At the HSE06 hybrid DFT level, hole transport in melilite-type Ho$_2$Be$_2$SiO$_7$ (remark: The holes are so heavy that they may hop rather than move in bands, which the calculation assumes) shows a thermopower at 600 K for a doping level of 1e+18 cm⁻³ of 852 μV K⁻¹, a thermopower at 600 K for a doping level of 1e+19 cm⁻³ of 654 μV K⁻¹, a thermopower at 600 K for a doping level of 1e+20 cm⁻³ of 455 μV K⁻¹ and a thermopower at 600 K for a doping level of 1e+21 cm⁻³ of 257 μV K⁻¹. According to r2SCAN+rVV10, Ge2S3 (space group Pnma) (at 300 K) has an a-axis phonon thermal conductivity κ$_{ph}$ of 1.1 W/(m K), a κ$_{lat}$ (b axis) of 7.8 W/(m K) and a κ$_L$ along c of 0.86 W/(m K). At the r2SCAN+rVV10 level, tetradymite-type Bi$_2$TeSe$_2$ (for T = 300 K) shows a frequency at 50% cumulative lattice thermal conductivity of 28 cm-1 and a frequency at 90% cumulative lattice thermal conductivity of 86 cm-1. According to HSE06 hybrid DFT, Ba$_2$MnPdO$_6$ (space group R$\bar{3}$m) has an optical permittivity ε$_{opt}$ of 6.76, a n of 2.60, an optical anisotropy Δn of 0.284, a sub-bandgap reflectance of 0.197 and a high-frequency polarizability α$_∞$ of 21.0 Å³ per formula unit. At the r2SCAN+rVV10 level, YBiS3 (space group P21/m) (at 300 K) shows a 3rd-order/2nd-order force ratio in percent for thermal displacements with classical statistics of 19, a four-phonon percentage of the total scattering rate of heat-carrying phonons of 5 and a coherences' conductivity κ$_C$ as a percentage of total lattice thermal conductivity of 4. In the lab, SiO2 (C2221) shows a density of 2.26 g/cm³ (α-tridymite). In the lab, SiO2 (phase not stated) shows a cohesive energy of 424 kcal/mol. At the r2SCAN meta-GGA level, SiO2 (space group C2221) shows an energy above the ground-state hull of 9 meV per atom, a cohesive energy of 6.46 eV per atom and a calculated density of 2.24 g cm⁻³. According to r2SCAN+rVV10, PbSe$_3$ (space group P2$_1$/m) (remark: without LO-TO splitting) has a maximum zone-center phonon frequency (no LO-TO splitting) of 365 cm-1. At the r2SCAN meta-GGA level, BaSn$_2$F$_6$ (space group C2/c) (remark: has imaginary modes) shows a frequency of the most unstable phonon mode of -21 cm-1, a max. phonon frequency of 502 cm-1 and a maximum ω$_{LO}$(Γ) of 495 cm-1. According to r2SCAN meta-GGA, Sr$_3$ZrF$_{10}$ (space group Cmcm) (remark: has imaginary modes) has a frequency of the most unstable phonon mode of -62 cm-1, a max. phonon frequency of 597 cm-1 and a maximum ω$_{LO}$(Γ) of 597 cm-1. According to r2SCAN meta-GGA, NdY$_3$S$_6$ (space group P2$_1$/m) (for T = 300 K) has an a-axis phonon thermal conductivity κ$_{ph}$ of 2.4 W/(m K), a κ$_{lat}$ (b axis) of 4.6 W/(m K) and a κ$_L$ along c of 3.1 W/(m K). According to r2SCAN meta-GGA, Sc$_4$Co$_7$Ge$_6$ (space group Im$\bar{3}$m) has a minimum cobalt–germanium bond distance d$_{min}$ of 2.43 Å and a minimum scandium–cobalt bond distance d$_{min}$ of 2.76 Å. At the r2SCAN+rVV10 level, Mg$_2$SiSe$_4$ (space group I$\bar{4}$2m) (for T = 300 K) shows a phonon frequency below which 50% of the heat is carried for a grain size of 100 nm of 48 cm-1 and a phonon frequency below which 90% of the heat is carried for a grain size of 100 nm of 134 cm-1.